First-principles data

Q: What does r2SCAN give for a (10-11)-oriented surface of Zr5Hf3N8 [R-3m] (a half-occupied layer of Hf2Zr2 termination above 4 N)?
A: The γ_avg is 2.94 J/m² and the isotropic part of the mean tensile surface stress is 0.8 N/m.

Task: estimate the HSE06 result for a defect pair of O in an interstitial position and Li in an interstitial position in c-silicon (remark: shallow levels aren't counted).
Answer: q (only stable state) 1 e

Q: What does HSE06 give for Al migration by the vacancy mechanism in SnO2 [P42/mnm] (rutile, on Sn's site, paired with a vacancy of Sn, charge -5) (remark: The guest and the vacancy have formal charges of one sign, so they may repel, and be kept together only by the definition)?
A: The three-dimensional migration energy is 1.89 eV and the peak energy of the highest guest-atom jump is 1.89 eV.

Q: What does r2SCAN give for a (011)-oriented surface of Ru2BiO7 [I2_12_12_1] (a half-occupied layer of O termination above O)?
A: The E_vac − EF is 6.2 eV.

Q: What does r2SCAN give for a (101)-oriented surface of divanadium carbide [Pnma] (V termination above V and V)?
A: The direction-averaged surface stress (tensile positive) is 1.4 N/m.

Q: What does r2SCAN with HSE06 band edges give for O vacancy in LaCuOSe [P4/nmm] (remark: further charges may be stable)?
A: The PL FWHM (300 K, electron capture, initial charge +2) is 0.39 eV.

Task: estimate the r2SCAN+U result for a (010)-oriented surface of NbCoBa4O8 [Cmmm] (O termination above Ba2O, from the bulk band edges).
Answer: valence band maximum below the vacuum level 3.2 eV

Q: What does r2SCAN+rVV10 give for a self-trapped electron in SnPF7 [P1]?
A: The polaron binding energy is 1.26 eV, the energy level below the conduction band minimum is 2.89 eV, the distortion energy E_dist is 1.63 eV and the hopping barrier is 0.61 eV.

Task: estimate the r2SCAN result for a (10-11)-oriented surface of Y5Ge3 [P6_3/mcm] (a half-occupied layer of Y termination above Ge).
Answer: E_vac − EF 3.0 eV

Task: estimate the r2SCAN with HSE06 band edges result for O vacancy in Ba3W2O9 [R-3m] (site 18h at 0.16 0.84 0.56, in the growth that favours it most) (remark: further charges may be stable; By its imaginary polar vibration the perfect crystal would distort at 0 K, and these numbers are for the undistorted form).
Answer: charge-state +2 formation energy (EF at the VB maximum) -5.35 eV, charge-state +1 formation energy (EF at the VB maximum) -1.89 eV and charge-state 0 formation energy (EF at the VB maximum) 2.12 eV

Q: What does r2SCAN give for the (010) surface of LaSi2P6 [Cmc21] (ending in 3 P over LaP3)?
A: The E_CBM − ESS (lowest unoccupied surface state) is 0.19 eV and the direction-averaged surface stress (tensile positive) is 1.0 N/m.

Task: estimate the r2SCAN with HSE06 band edges result for Al on Si's site in SiB3 [Imma] (site 8h at 0 0.15 0.0, in the growth that favours it most) (remark: further charges may be stable).
Answer: defect formation energy at mid-gap 1.23 eV

Q: What does r2SCAN+U give for a (010)-oriented surface of Co2K3F7 [C2] (Co2K3F7 termination above Co2K3F7)?
A: The outward relaxation of surface K atoms relative to the slab center is -0.19 Å and the outward relaxation of surface Co atoms relative to the slab center is -0.03 Å.

Q: What does DD-RSH-CAM give for a La atom occupying a Ca lattice site in Co2CaO4 [Pnma] (remark: further charges may be stable)?
A: The (+1/0) level relative to the valence band maximum is 2.74 eV and the (+1/0) level's depth below the conduction band minimum is 2.62 eV.

Task: estimate the HSE06 result for a defect pair of a Ge atom occupying a Si lattice site and a Be atom occupying a Si lattice site in 4H-silicon carbide.
Answer: Eb ((Be_Si–Ge_Si)^× formed from Be_Si^× + Ge_Si^×, energy cost of separating the pair) 0.00 eV, Eb ((Be_Si–Ge_Si)′ formed from Be_Si′ + Ge_Si^×, energy cost of separating the pair) -0.01 eV and Eb ((Be_Si–Ge_Si)′′ formed from Be_Si′′ + Ge_Si^×, energy cost of separating the pair) -0.01 eV

Task: estimate the RPA+ on r2SCAN's orbitals result for B diffusing interstitially in ordered zinc-blende SiGe (1- charge state).
Answer: three-dimensional diffusion barrier 0.76 eV